Relaxed structures from a DFT study of these cases:
- butanal adsorbed on bare cubic TaN(100), distorted
- the reaction butanal → C4H7O* + H* (by C-H scission, with the H going to the surface's N) on bare cubic TaN(100), distorted
- the reaction butanal → C4H7O* + H* (by C-H scission, on the surface's metal atoms) on bare cubic TaN(100), distorted

They can include metastable forms and reference structures, such as a clean host or a free molecule. Learned potentials proposed many of the starting structures, and made any amorphous part.

A slab (C4H8N48OTa48), relaxed in r2SCAN+rVV10 with the first 32 atoms held:
109
Lattice="12.4087 0 0 0 12.4087 0 0 0 25" pbc="T T F"
N 0 0 6
N 3.102 0 6
N 6.204 0 6
N 9.306 0 6
Ta 1.551 1.551 6
Ta 4.653 1.551 6
Ta 7.755 1.551 6
Ta 10.858 1.551 6
N 0 3.102 6
N 3.102 3.102 6
N 6.204 3.102 6
N 9.306 3.102 6
Ta 1.551 4.653 6
Ta 4.653 4.653 6
Ta 7.755 4.653 6
Ta 10.858 4.653 6
N 0 6.204 6
N 3.102 6.204 6
N 6.204 6.204 6
N 9.306 6.204 6
Ta 1.551 7.755 6
Ta 4.653 7.755 6
Ta 7.755 7.755 6
Ta 10.858 7.755 6
N 0 9.306 6
N 3.102 9.306 6
N 6.204 9.306 6
N 9.306 9.306 6
Ta 1.551 10.858 6
Ta 4.653 10.858 6
Ta 7.755 10.858 6
Ta 10.858 10.858 6
N 7.766 7.948 8.046
N 4.581 1.36 8.107
N 10.819 1.38 8.137
N 1.589 1.74 8.111
Ta 9.432 3.123 8.135
N 1.576 4.465 8.107
N 10.856 4.826 8.113
N 4.677 4.851 8.06
Ta 9.137 6.211 8.126
N 4.646 7.545 8.065
N 10.858 7.579 8.123
N 1.592 7.918 8.108
Ta 9.452 9.292 8.138
N 1.594 10.665 8.11
N 4.586 11.033 8.115
N 10.829 11.029 8.146
Ta 9.135 12.405 8.106
N 7.76 1.722 8.153
Ta 3.289 3.116 8.172
Ta 6.061 3.099 8.222
Ta 12.31 3.093 8.225
N 7.742 4.487 8.162
Ta 0.151 6.197 8.186
Ta 2.917 6.189 8.151
Ta 6.405 6.221 8.186
Ta 3.298 9.281 8.177
Ta 12.319 9.305 8.222
N 7.761 10.68 8.153
Ta 0.124 12.407 8.181
Ta 2.872 12.406 8.156
Ta 6.277 12.403 8.22
Ta 6.065 9.287 8.251
Ta 7.621 1.44 10.248
Ta 4.755 1.469 10.224
Ta 1.444 1.627 10.226
Ta 10.978 1.647 10.237
Ta 4.667 4.538 10.169
Ta 10.978 4.545 10.216
Ta 1.442 4.573 10.218
Ta 1.434 7.832 10.219
Ta 4.707 7.826 10.193
Ta 10.996 7.861 10.227
Ta 10.987 10.744 10.246
Ta 1.442 10.766 10.228
Ta 4.771 10.928 10.233
N 9.293 0.003 10.346
N 3.05 6.195 10.333
N 9.404 6.187 10.271
Ta 7.698 7.628 10.35
Ta 7.628 10.978 10.253
N 9.314 3.106 10.386
N 6.047 6.168 10.357
N 3.12 9.337 10.441
N 9.328 9.3 10.376
N 3.063 12.4 10.357
N 3.114 3.053 10.463
Ta 7.709 4.767 10.51
N 12.405 6.197 10.529
N 12.38 12.405 10.544
N 6.238 3.104 10.567
N 6.269 9.316 10.561
N 6.169 0 10.919
N 0.013 3.093 10.893
N 0.016 9.307 10.927
O 7.698 5.342 12.33
H 5.087 7.979 12.39
C 7.741 6.806 12.471
H 4.998 6.227 12.766
H 8.747 7.018 12.868
C 5.262 7.205 13.178
C 6.746 7.245 13.535
H 7.007 8.271 13.825
H 3.295 7.554 14.029
C 4.343 7.555 14.337
H 6.881 6.624 14.432
H 4.577 8.542 14.74
H 4.458 6.828 15.143

A slab (C4H8N48OTa48), relaxed in r2SCAN+rVV10 with the first 32 atoms held:
109
Lattice="12.4087 0 0 0 12.4087 0 0 0 25" pbc="T T F"
N 0 0 6
N 3.102 0 6
N 6.204 0 6
N 9.306 0 6
Ta 1.551 1.551 6
Ta 4.653 1.551 6
Ta 7.755 1.551 6
Ta 10.858 1.551 6
N 0 3.102 6
N 3.102 3.102 6
N 6.204 3.102 6
N 9.306 3.102 6
Ta 1.551 4.653 6
Ta 4.653 4.653 6
Ta 7.755 4.653 6
Ta 10.858 4.653 6
N 0 6.204 6
N 3.102 6.204 6
N 6.204 6.204 6
N 9.306 6.204 6
Ta 1.551 7.755 6
Ta 4.653 7.755 6
Ta 7.755 7.755 6
Ta 10.858 7.755 6
N 0 9.306 6
N 3.102 9.306 6
N 6.204 9.306 6
N 9.306 9.306 6
Ta 1.551 10.858 6
Ta 4.653 10.858 6
Ta 7.755 10.858 6
Ta 10.858 10.858 6
Ta 2.893 0.01 8.15
N 4.617 1.371 8.11
N 10.835 1.399 8.117
N 7.771 1.704 8.121
N 1.594 1.753 8.106
Ta 3.322 3.113 8.148
Ta 9.454 3.146 8.096
N 1.589 4.464 8.107
N 7.724 4.494 8.096
N 4.627 4.853 8.103
Ta 9.171 6.161 8.117
N 4.624 7.557 8.117
N 10.847 7.609 8.127
N 1.596 7.941 8.099
N 7.789 7.915 8.134
Ta 9.454 9.344 8.113
N 1.608 10.676 8.103
N 7.743 10.678 8.145
N 4.606 11.042 8.103
N 10.877 11.046 8.148
Ta 9.166 12.378 8.119
Ta 0.158 0.011 8.195
Ta 6.067 3.119 8.223
N 10.88 4.816 8.209
Ta 0.142 6.194 8.213
Ta 2.892 6.2 8.158
Ta 3.323 9.297 8.152
Ta 6.056 9.302 8.194
Ta 12.328 9.324 8.227
Ta 6.292 12.401 8.231
Ta 12.305 3.126 8.268
Ta 6.319 6.193 8.279
Ta 7.637 1.419 10.232
Ta 4.78 1.452 10.224
Ta 1.45 1.625 10.214
Ta 10.965 1.684 10.211
N 9.271 3.049 10.238
Ta 1.443 4.662 10.222
Ta 4.774 4.657 10.218
Ta 4.771 7.678 10.225
Ta 7.643 7.654 10.224
Ta 1.436 7.861 10.215
Ta 10.985 7.901 10.23
Ta 1.437 10.807 10.22
Ta 10.984 10.771 10.244
Ta 4.769 10.906 10.221
Ta 7.643 10.95 10.241
N 9.335 6.288 10.279
N 9.315 9.332 10.35
N 3.071 0.005 10.364
N 3.145 3.1 10.359
Ta 7.755 4.713 10.388
N 3.072 6.215 10.366
N 3.138 9.307 10.365
N 9.306 12.4 10.35
N 12.378 0.025 10.549
N 6.246 3.082 10.539
Ta 10.894 4.6 10.498
N 12.371 6.233 10.543
N 6.235 9.296 10.562
N 0.057 3.12 10.792
N 6.181 6.175 10.797
N 0.033 9.335 10.912
N 6.173 12.373 10.904
O 10.166 4.589 12.279
H 7.718 2 12.46
C 8.729 4.719 12.476
H 9.452 2.067 12.856
H 8.574 5.734 12.878
C 8.45 2.26 13.256
C 8.298 3.744 13.565
H 7.251 3.955 13.816
H 8.249 0.299 14.164
C 8.169 1.352 14.441
H 8.885 3.947 14.473
H 7.165 1.522 14.835
H 8.881 1.545 15.246

A slab (C4H8N48OTa48), relaxed in r2SCAN+rVV10 with the first 32 atoms held:
109
Lattice="12.4087 0 0 0 12.4087 0 0 0 25" pbc="T T F"
N 0 0 6
N 3.102 0 6
N 6.204 0 6
N 9.306 0 6
Ta 1.551 1.551 6
Ta 4.653 1.551 6
Ta 7.755 1.551 6
Ta 10.858 1.551 6
N 0 3.102 6
N 3.102 3.102 6
N 6.204 3.102 6
N 9.306 3.102 6
Ta 1.551 4.653 6
Ta 4.653 4.653 6
Ta 7.755 4.653 6
Ta 10.858 4.653 6
N 0 6.204 6
N 3.102 6.204 6
N 6.204 6.204 6
N 9.306 6.204 6
Ta 1.551 7.755 6
Ta 4.653 7.755 6
Ta 7.755 7.755 6
Ta 10.858 7.755 6
N 0 9.306 6
N 3.102 9.306 6
N 6.204 9.306 6
N 9.306 9.306 6
Ta 1.551 10.858 6
Ta 4.653 10.858 6
Ta 7.755 10.858 6
Ta 10.858 10.858 6
N 4.604 1.367 8.131
N 10.826 1.378 8.142
N 1.608 1.725 8.1
N 7.809 1.736 8.096
Ta 3.287 3.124 8.135
N 1.591 4.491 8.096
N 7.777 4.481 8.101
N 10.874 4.837 8.136
N 4.644 4.855 8.143
N 10.837 7.56 8.136
N 1.592 7.932 8.114
N 7.825 7.904 8.097
Ta 9.498 9.302 8.119
N 1.574 10.686 8.106
N 7.805 10.706 8.101
N 4.648 11.033 8.127
N 10.839 11.054 8.136
Ta 0.129 0.009 8.189
Ta 6.343 0.008 8.159
Ta 9.11 0.003 8.169
Ta 6.117 3.107 8.211
Ta 9.484 3.126 8.152
Ta 12.324 3.101 8.215
Ta 0.146 6.209 8.2
Ta 2.93 6.214 8.153
Ta 6.35 6.216 8.231
Ta 9.146 6.169 8.157
N 4.649 7.6 8.155
Ta 3.268 9.311 8.165
Ta 12.326 9.303 8.215
Ta 2.908 12.399 8.154
Ta 6.181 9.322 8.252
Ta 1.442 1.625 10.213
Ta 7.646 1.63 10.207
Ta 4.78 1.654 10.23
Ta 10.993 1.653 10.243
Ta 4.782 4.546 10.247
Ta 10.986 4.547 10.242
Ta 1.446 4.581 10.216
Ta 7.649 4.567 10.221
Ta 1.453 7.844 10.229
Ta 11.005 7.852 10.238
Ta 1.455 10.772 10.224
Ta 4.755 10.75 10.223
Ta 11.002 10.756 10.236
N 3.104 6.221 10.316
N 9.29 6.211 10.289
Ta 4.736 7.833 10.266
Ta 7.625 7.829 10.269
N 3.091 12.401 10.305
N 9.285 12.399 10.291
N 3.124 3.098 10.42
N 9.329 3.094 10.437
N 9.357 9.299 10.353
Ta 7.653 10.752 10.415
N 6.161 0.007 10.473
N 3.11 9.304 10.479
N 6.158 6.181 10.555
N 12.394 6.204 10.554
N 12.392 12.407 10.55
N 0.024 3.106 10.919
N 6.22 3.095 10.921
N 0.016 9.305 10.932
N 6.115 9.272 11.238
H 7.467 7.107 12.297
O 7.544 10.625 12.404
C 6.458 9.773 12.616
H 8.706 8.393 12.654
H 5.595 10.353 13.007
C 7.909 7.77 13.075
H 9.252 6.166 13.635
C 6.8 8.668 13.602
H 5.9 8.081 13.821
C 8.497 6.806 14.096
H 7.723 6.166 14.524
H 7.122 9.144 14.533
H 8.971 7.358 14.91

A slab (C4H8N48OTa48), relaxed in r2SCAN+rVV10 with the first 32 atoms held:
109
Lattice="12.4087 0 0 0 12.4087 0 0 0 25" pbc="T T F"
N 0 0 6
N 3.102 0 6
N 6.204 0 6
N 9.306 0 6
Ta 1.551 1.551 6
Ta 4.653 1.551 6
Ta 7.755 1.551 6
Ta 10.858 1.551 6
N 0 3.102 6
N 3.102 3.102 6
N 6.204 3.102 6
N 9.306 3.102 6
Ta 1.551 4.653 6
Ta 4.653 4.653 6
Ta 7.755 4.653 6
Ta 10.858 4.653 6
N 0 6.204 6
N 3.102 6.204 6
N 6.204 6.204 6
N 9.306 6.204 6
Ta 1.551 7.755 6
Ta 4.653 7.755 6
Ta 7.755 7.755 6
Ta 10.858 7.755 6
N 0 9.306 6
N 3.102 9.306 6
N 6.204 9.306 6
N 9.306 9.306 6
Ta 1.551 10.858 6
Ta 4.653 10.858 6
Ta 7.755 10.858 6
Ta 10.858 10.858 6
N 10.831 1.358 8.144
N 1.595 1.736 8.113
N 7.831 1.698 8.095
Ta 9.501 3.105 8.115
N 1.572 4.482 8.107
N 7.804 4.505 8.104
N 4.652 4.833 8.135
N 10.841 4.854 8.134
N 4.604 7.573 8.13
N 10.824 7.588 8.144
N 1.611 7.931 8.102
N 7.809 7.946 8.097
Ta 3.288 9.329 8.138
Ta 9.482 9.338 8.147
N 1.589 10.696 8.097
N 7.768 10.683 8.107
N 10.881 11.044 8.137
N 4.64 11.063 8.144
Ta 0.145 0.009 8.202
Ta 2.925 0.011 8.152
Ta 6.341 0.01 8.223
N 4.644 1.398 8.155
Ta 3.274 3.113 8.154
Ta 6.176 3.126 8.247
Ta 12.323 3.1 8.216
Ta 0.129 6.218 8.195
Ta 2.91 6.196 8.154
Ta 6.343 6.216 8.16
Ta 9.11 6.21 8.17
Ta 6.115 9.315 8.213
Ta 12.324 9.306 8.216
Ta 9.15 12.364 8.151
Ta 1.455 1.637 10.226
Ta 7.631 1.618 10.228
Ta 11.003 1.647 10.243
Ta 1.453 4.579 10.223
Ta 4.768 4.552 10.234
Ta 10.997 4.551 10.236
Ta 1.441 7.83 10.215
Ta 7.649 7.832 10.206
Ta 4.776 7.864 10.229
Ta 10.994 7.861 10.245
Ta 1.445 10.788 10.217
Ta 4.783 10.765 10.247
Ta 7.65 10.798 10.226
Ta 10.986 10.754 10.242
N 3.103 0.02 10.316
N 9.285 0.014 10.302
Ta 4.747 1.626 10.263
N 9.354 3.09 10.35
N 3.092 6.198 10.306
N 9.286 6.199 10.294
Ta 7.652 4.549 10.422
N 3.124 9.308 10.419
N 9.327 9.304 10.431
N 3.114 3.103 10.46
N 6.162 6.219 10.481
N 12.393 0.002 10.557
N 12.389 6.206 10.554
N 6.169 12.401 10.579
N 0.022 3.103 10.92
N 0.025 9.313 10.922
N 6.225 9.307 10.9
N 6.129 3.048 11.23
O 7.581 4.367 12.404
H 8.012 1.725 12.542
C 6.623 3.368 12.61
C 7.239 2.126 13.239
H 6.474 1.347 13.339
H 5.807 3.749 13.251
H 9.416 0.796 14.354
H 8.661 3.196 14.416
C 7.951 2.378 14.559
C 8.662 1.134 15.071
H 7.961 0.31 15.224
H 7.215 2.725 15.292
H 9.168 1.324 16.018

A slab (C4H8N48OTa48), relaxed in r2SCAN+rVV10 with the first 32 atoms held:
109
Lattice="12.4087 0 0 0 12.4087 0 0 0 25" pbc="T T F"
N 0 0 6
N 3.102 0 6
N 6.204 0 6
N 9.306 0 6
Ta 1.551 1.551 6
Ta 4.653 1.551 6
Ta 7.755 1.551 6
Ta 10.858 1.551 6
N 0 3.102 6
N 3.102 3.102 6
N 6.204 3.102 6
N 9.306 3.102 6
Ta 1.551 4.653 6
Ta 4.653 4.653 6
Ta 7.755 4.653 6
Ta 10.858 4.653 6
N 0 6.204 6
N 3.102 6.204 6
N 6.204 6.204 6
N 9.306 6.204 6
Ta 1.551 7.755 6
Ta 4.653 7.755 6
Ta 7.755 7.755 6
Ta 10.858 7.755 6
N 0 9.306 6
N 3.102 9.306 6
N 6.204 9.306 6
N 9.306 9.306 6
Ta 1.551 10.858 6
Ta 4.653 10.858 6
Ta 7.755 10.858 6
Ta 10.858 10.858 6
Ta 2.966 0.017 8.133
N 4.664 1.384 8.062
N 10.822 1.371 8.11
N 1.543 1.718 8.122
N 7.745 1.758 8.085
Ta 3.26 3.096 8.104
Ta 9.498 3.099 8.143
N 1.545 4.482 8.11
N 7.754 4.45 8.097
N 4.657 4.812 8.141
N 10.811 4.833 8.105
Ta 2.977 6.18 8.132
Ta 9.101 6.195 8.149
N 4.651 7.581 8.149
N 10.814 7.564 8.106
N 1.584 7.919 8.147
N 7.809 7.949 8.103
Ta 3.264 9.306 8.113
N 1.58 10.689 8.148
N 7.819 10.669 8.112
N 4.646 11.035 8.148
N 10.808 11.044 8.108
Ta 6.343 0.012 8.227
Ta 9.108 0.016 8.153
Ta 12.254 3.103 8.186
Ta 0.089 6.207 8.224
Ta 6.346 6.194 8.225
Ta 6.12 9.31 8.223
Ta 9.534 9.304 8.16
Ta 12.282 9.307 8.183
Ta 0.088 12.404 8.227
Ta 6.019 3.105 8.293
Ta 1.418 1.44 10.228
Ta 7.724 1.479 10.185
Ta 10.974 1.465 10.221
N 3 3.096 10.234
Ta 7.689 4.713 10.199
Ta 10.977 4.729 10.216
Ta 1.431 4.759 10.215
Ta 1.418 7.647 10.245
Ta 10.971 7.666 10.223
Ta 7.65 7.816 10.216
Ta 4.776 7.874 10.245
Ta 4.78 10.754 10.248
Ta 7.643 10.804 10.222
Ta 10.97 10.939 10.227
Ta 1.424 10.966 10.245
N 9.363 3.101 10.326
N 3.114 9.311 10.347
N 9.34 9.304 10.348
N 3.082 0.007 10.362
Ta 4.711 1.712 10.398
N 3.087 6.204 10.374
N 9.28 6.226 10.417
N 9.284 12.378 10.433
N 0.004 3.099 10.525
N 6.391 3.098 10.543
Ta 4.711 4.549 10.51
N 0.027 9.303 10.543
N 6.154 0.016 10.573
N 6.158 6.209 10.573
N 12.393 6.202 10.914
N 6.248 9.308 10.879
N 12.389 12.399 10.927
O 4.509 4.024 12.336
C 4.53 2.565 12.496
H 2.403 2.235 12.71
H 3.745 0.049 12.962
H 5.439 2.345 13.08
C 3.326 2.13 13.312
H 1.353 0.165 13.679
C 3.452 0.692 13.803
H 3.184 2.805 14.168
C 2.162 0.164 14.416
H 4.268 0.634 14.53
H 2.279 11.55 14.78
H 1.843 0.785 15.256

A slab (C4H8N48OTa48), relaxed in r2SCAN+rVV10 with the first 32 atoms held:
109
Lattice="12.4087 0 0 0 12.4087 0 0 0 25" pbc="T T F"
N 0 0 6
N 3.102 0 6
N 6.204 0 6
N 9.306 0 6
Ta 1.551 1.551 6
Ta 4.653 1.551 6
Ta 7.755 1.551 6
Ta 10.858 1.551 6
N 0 3.102 6
N 3.102 3.102 6
N 6.204 3.102 6
N 9.306 3.102 6
Ta 1.551 4.653 6
Ta 4.653 4.653 6
Ta 7.755 4.653 6
Ta 10.858 4.653 6
N 0 6.204 6
N 3.102 6.204 6
N 6.204 6.204 6
N 9.306 6.204 6
Ta 1.551 7.755 6
Ta 4.653 7.755 6
Ta 7.755 7.755 6
Ta 10.858 7.755 6
N 0 9.306 6
N 3.102 9.306 6
N 6.204 9.306 6
N 9.306 9.306 6
Ta 1.551 10.858 6
Ta 4.653 10.858 6
Ta 7.755 10.858 6
Ta 10.858 10.858 6
N 7.596 4.554 8.044
N 4.592 1.342 8.107
N 10.796 1.475 8.128
N 1.602 1.745 8.107
N 7.774 1.733 8.136
Ta 3.32 3.108 8.146
Ta 9.356 3.266 8.149
N 1.582 4.458 8.104
N 4.656 4.849 8.108
N 11.002 4.784 8.117
N 4.631 7.555 8.11
N 10.864 7.573 8.12
N 7.803 7.81 8.069
N 1.62 7.95 8.109
Ta 3.335 9.285 8.147
Ta 9.462 9.297 8.112
N 1.602 10.683 8.109
N 7.769 10.662 8.144
N 4.617 11.027 8.11
Ta 9.154 12.4 8.107
Ta 0.139 0.026 8.194
Ta 2.887 0.007 8.155
Ta 6.028 3.097 8.2
Ta 9.233 6.056 8.158
Ta 0.185 6.204 8.21
Ta 2.906 6.191 8.153
Ta 6.081 9.263 8.202
Ta 12.334 9.317 8.216
N 10.849 11.043 8.152
Ta 6.295 12.4 8.22
Ta 12.331 3.112 8.312
Ta 6.31 6.229 8.394
Ta 4.776 1.448 10.22
Ta 7.619 1.416 10.237
Ta 1.44 1.594 10.218
Ta 10.943 1.666 10.226
Ta 1.456 4.647 10.223
Ta 4.771 4.645 10.223
Ta 4.78 7.701 10.233
Ta 1.443 7.863 10.224
Ta 11.006 7.887 10.226
Ta 10.988 10.75 10.244
Ta 1.431 10.783 10.225
Ta 4.782 10.94 10.222
Ta 7.641 10.975 10.24
N 9.268 3.011 10.319
N 9.423 6.304 10.285
N 9.334 9.328 10.344
N 9.299 12.4 10.347
N 3.141 3.089 10.361
Ta 10.893 4.6 10.363
Ta 7.833 4.696 10.4
N 3.082 6.214 10.362
Ta 7.711 7.671 10.429
N 3.146 9.321 10.356
N 3.066 12.398 10.369
N 12.364 0.012 10.547
N 6.238 3.075 10.527
N -0.001 6.228 10.546
N 6.247 9.315 10.516
N 6.187 6.147 10.721
N 0.051 3.107 10.781
N 0.033 9.327 10.938
N 6.182 12.392 10.94
H 7.808 7.667 12.215
O 10.098 4.64 12.334
C 8.815 4.729 12.39
H 6.292 5.502 13.254
H 6.44 3.762 13.453
C 8.262 4.853 13.777
C 6.748 4.725 13.877
H 8.579 5.838 14.149
H 8.77 4.119 14.416
C 6.25 4.849 15.309
H 5.164 4.755 15.363
H 6.523 5.817 15.734
H 6.684 4.075 15.946

A slab (C4H8N48OTa48), relaxed in r2SCAN+rVV10 with the first 32 atoms held:
109
Lattice="12.4087 0 0 0 12.4087 0 0 0 25" pbc="T T F"
N 0 0 6
N 3.102 0 6
N 6.204 0 6
N 9.306 0 6
Ta 1.551 1.551 6
Ta 4.653 1.551 6
Ta 7.755 1.551 6
Ta 10.858 1.551 6
N 0 3.102 6
N 3.102 3.102 6
N 6.204 3.102 6
N 9.306 3.102 6
Ta 1.551 4.653 6
Ta 4.653 4.653 6
Ta 7.755 4.653 6
Ta 10.858 4.653 6
N 0 6.204 6
N 3.102 6.204 6
N 6.204 6.204 6
N 9.306 6.204 6
Ta 1.551 7.755 6
Ta 4.653 7.755 6
Ta 7.755 7.755 6
Ta 10.858 7.755 6
N 0 9.306 6
N 3.102 9.306 6
N 6.204 9.306 6
N 9.306 9.306 6
Ta 1.551 10.858 6
Ta 4.653 10.858 6
Ta 7.755 10.858 6
Ta 10.858 10.858 6
Ta 9.176 0.037 8.112
N 4.616 1.354 8.108
N 10.883 1.37 8.144
N 1.583 1.717 8.094
Ta 3.314 3.071 8.143
Ta 9.449 3.064 8.111
N 1.608 4.449 8.11
N 7.773 4.511 8.14
N 4.597 4.826 8.129
N 10.836 4.807 8.146
Ta 9.175 6.241 8.111
N 4.594 7.587 8.114
N 10.885 7.567 8.137
N 1.596 7.938 8.098
N 7.717 7.905 8.126
Ta 9.419 9.245 8.121
N 1.583 10.663 8.096
N 7.783 10.705 8.128
N 10.819 10.996 8.147
N 4.615 11.058 8.098
Ta 6.299 0.016 8.235
N 7.747 1.736 8.156
Ta 6.051 3.107 8.193
Ta 12.324 3.098 8.235
Ta 0.158 6.185 8.193
Ta 2.888 6.197 8.167
Ta 3.311 9.33 8.153
Ta 6.035 9.306 8.18
Ta 12.319 9.296 8.238
Ta 0.151 12.388 8.204
Ta 2.892 12.396 8.165
Ta 6.287 6.243 8.275
Ta 4.767 1.487 10.226
Ta 1.432 1.612 10.217
Ta 10.976 1.659 10.239
Ta 10.986 4.53 10.24
Ta 1.428 4.563 10.226
Ta 4.772 4.73 10.245
Ta 7.636 4.756 10.224
Ta 1.426 7.819 10.217
Ta 10.976 7.857 10.235
Ta 10.978 10.735 10.241
Ta 1.427 10.785 10.218
Ta 4.764 10.971 10.207
Ta 7.625 10.991 10.23
Ta 7.628 1.449 10.251
N 3.142 3.117 10.35
N 9.308 3.105 10.346
N 9.323 6.189 10.317
Ta 4.802 7.641 10.27
N 3.133 9.293 10.322
N 9.303 9.294 10.344
N 3.06 0.002 10.387
N 9.3 0.001 10.354
N 3.059 6.187 10.365
N 6.228 9.333 10.448
N 12.376 6.191 10.546
Ta 7.657 7.642 10.458
N 6.236 3.097 10.562
N 12.368 12.398 10.553
N 6.178 0.008 10.918
N 0.025 3.084 10.919
N 0.031 9.298 10.899
N 6.183 6.107 11.253
H 4.018 7.381 12.303
O 7.567 7.478 12.442
C 6.688 6.408 12.637
H 5.28 8.642 12.655
H 7.247 5.525 13.013
C 4.666 7.839 13.083
C 5.582 6.75 13.622
H 3.039 9.162 13.629
H 5.007 5.845 13.851
C 3.698 8.428 14.099
H 6.056 7.087 14.549
H 3.075 7.649 14.544
H 4.244 8.926 14.902

A slab (C4H8N48OTa48), relaxed in r2SCAN+rVV10 with the first 32 atoms held:
109
Lattice="12.4087 0 0 0 12.4087 0 0 0 25" pbc="T T F"
N 0 0 6
N 3.102 0 6
N 6.204 0 6
N 9.306 0 6
Ta 1.551 1.551 6
Ta 4.653 1.551 6
Ta 7.755 1.551 6
Ta 10.858 1.551 6
N 0 3.102 6
N 3.102 3.102 6
N 6.204 3.102 6
N 9.306 3.102 6
Ta 1.551 4.653 6
Ta 4.653 4.653 6
Ta 7.755 4.653 6
Ta 10.858 4.653 6
N 0 6.204 6
N 3.102 6.204 6
N 6.204 6.204 6
N 9.306 6.204 6
Ta 1.551 7.755 6
Ta 4.653 7.755 6
Ta 7.755 7.755 6
Ta 10.858 7.755 6
N 0 9.306 6
N 3.102 9.306 6
N 6.204 9.306 6
N 9.306 9.306 6
Ta 1.551 10.858 6
Ta 4.653 10.858 6
Ta 7.755 10.858 6
Ta 10.858 10.858 6
Ta 9.174 0.033 8.112
N 4.614 1.353 8.107
N 10.879 1.372 8.144
N 1.583 1.718 8.093
Ta 3.314 3.071 8.143
Ta 9.451 3.069 8.111
N 1.607 4.451 8.109
N 7.77 4.506 8.14
N 4.597 4.825 8.129
N 10.838 4.808 8.146
Ta 9.171 6.233 8.111
N 4.594 7.586 8.114
N 10.877 7.566 8.138
N 1.593 7.939 8.096
N 7.723 7.905 8.125
Ta 9.423 9.253 8.12
N 1.579 10.662 8.095
N 7.781 10.704 8.128
N 10.823 11.001 8.147
N 4.613 11.055 8.098
Ta 6.298 0.015 8.236
N 7.75 1.735 8.154
Ta 6.051 3.106 8.193
Ta 12.323 3.099 8.236
Ta 0.155 6.187 8.196
Ta 2.888 6.199 8.168
Ta 3.309 9.328 8.155
Ta 6.036 9.304 8.18
Ta 12.315 9.296 8.238
Ta 0.149 12.39 8.208
Ta 2.891 12.395 8.165
Ta 6.287 6.241 8.274
Ta 7.628 1.449 10.249
Ta 4.766 1.487 10.225
Ta 1.432 1.61 10.217
Ta 10.974 1.658 10.238
Ta 10.985 4.533 10.24
Ta 1.429 4.568 10.227
Ta 4.769 4.729 10.244
Ta 7.634 4.755 10.225
Ta 1.427 7.819 10.217
Ta 10.975 7.856 10.235
Ta 10.976 10.738 10.241
Ta 1.429 10.789 10.217
Ta 4.763 10.973 10.207
Ta 7.624 10.99 10.23
N 3.14 3.117 10.349
N 9.308 3.105 10.346
N 9.321 6.189 10.317
Ta 4.802 7.641 10.27
N 3.131 9.293 10.321
N 9.302 9.294 10.343
N 3.06 0.001 10.39
N 9.298 0.001 10.355
N 3.059 6.188 10.368
N 6.226 9.333 10.447
Ta 7.656 7.642 10.456
N 6.235 3.096 10.565
N 12.374 6.193 10.552
N 12.366 12.399 10.559
N 6.18 0.008 10.919
N 0.026 3.085 10.909
N 0.031 9.3 10.889
N 6.181 6.107 11.252
H 4.019 7.384 12.305
O 7.566 7.478 12.441
C 6.688 6.407 12.636
H 5.281 8.643 12.66
H 7.248 5.524 13.011
C 4.667 7.84 13.086
C 5.583 6.748 13.621
H 3.04 9.161 13.638
H 5.007 5.844 13.85
C 3.7 8.426 14.104
H 6.057 7.083 14.549
H 3.078 7.645 14.548
H 4.247 8.921 14.908
